Computed values

[ωB97M-V/SMD//B3LYP-D4 with 12 explicit outer waters] ligand substitution [Cu(H2O)6]²⁺ + H2P2O7²⁻ ⇄ [Cu(H2P2O7)(H2O)5]⁰ + H2O in aqueous medium, ligand, in any protonation state: pyrophosphate (remark: this method missed its lab check; the method's mean absolute error on like measurements is 1.8 log units): log10 of the stability constant at 25 °C = 4.0, ΔrG° at 25 °C = -22.9 kJ/mol
[ωB97M-V/SMD//B3LYP-D4 with 12 explicit outer waters] aqueous-phase complex formation equilibrium [In(H2O)6]³⁺ + CH3S⁻ ⇄ [In(CH3S)(H2O)5]²⁺ + H2O, ligand, in any protonation state: methanethiolate (remark: this method missed its lab check; the method's mean absolute error on like measurements is 1.8 log units; a structure keeps a stray imaginary mode): log10 of the stability constant at 25 °C = 11.4, ΔrG° at 25 °C = -65.2 kJ/mol
[ωB97M-V/SMD//B3LYP-D4 with 12 explicit outer waters] binding of the C6H4N3⁻ anion to [Pt(H2O)4]²⁺ yielding [Pt(C6H5N3)(OH)(H2O)2]⁺ + H2O in water, ligand, in any protonation state: benzotriazole (remark: this method missed its lab check; the method's mean absolute error on like measurements is 1.8 log units): log10 of the stability constant at 25 °C = 14.1, ΔrG° at 25 °C = -80.6 kJ/mol
[r2SCAN-D4/SMD//B3LYP-D4 with 12 explicit outer waters] substitution of NH2OH for H2O in aqueous [Co(H2O)6]²⁺ to form [Co(NH2OH)(H2O)5]²⁺, ligand, in any protonation state: hydroxylamine (remark: the same calculation in ωB97M-V/SMD missed its lab check; the method's mean absolute error on like measurements is 1.9 log units): log10 of the stability constant at 25 °C = 5.1